- Al1 Mo1(1 0 0) in P4/nmm, slab thickness = 9.6 Å: HSEsol work function 4.04 eV
- Rh3 Sn1(1 1 1) in Pm-3m, slab thickness = 6.8 Å: PBEsol work function 4.72 eV
- In5 Ti2, slab cut parallel to the (100) plane, thickness ≈ 10 Å: optB86b-vdW (remark: doubtful: the cells may be in different spin or electronic states, so their differences needn't come from the stated change) work function 3.99 eV
- Ca1 I1 Mg1 Sb1, Ca-site Bi in a sheet, 1-in-8 replacement: LDA (remark: doubtful) work function 4.39 eV
- Ge1 In2 Pd5(1 0 0) in Pbam, slab thickness = 14.0 Å: r2SCAN+SOC work function 4.39 eV
- Pd2 Sc1 Sn1(10-10) in P6$_3$/mmc, slab thickness = 7.7 Å: HSE06 work function 3.87 eV
- La2 Mg1 N2(1 1 0) in I4/mmm, slab thickness = 10.6 Å: r2SCAN work function 2.27 eV
- Pd2 Se2 Y7(0 1 0) in Imm2, slab thickness = 22.7 Å: optB88-vdW work function 3.00 eV
- Ag3 Cu1 La4(1 1 0) in P4/mmm, slab thickness = 5.2 Å: PBEsol work function 2.77 eV
- Sc2HfIr3 in P4/mmm, (110) surface, 8.8 Å film: LDA work function 3.99 eV
- ScHfIrPd in F-43m, (110) surface, 11.5 Å film: HSE06 work function 3.83 eV
- Ga1 Ir2 Ti1(1 0 0) in I4/mmm, slab thickness = 6.1 Å: HSE06 work function 4.56 eV
- Ag4 Au4 Sn1(1 1 0) in I4/mmm, slab thickness = 18.9 Å: HSE06 work function 4.37 eV
- Al1 Hf2 Pt2 Sb1(1 1 0) in I-42d, slab thickness = 8.8 Å: HLE16 work function 4.30 eV
- Au1 Ba1 Mg2 Pt1(1 0 0) in I4mm, slab thickness = 4.4 Å: vdW-DF3-opt1 work function 3.03 eV
- La1 Pd1 Sb2(1 0 0) in P4/nmm, slab thickness = 4.5 Å: r2SCAN work function 4.08 eV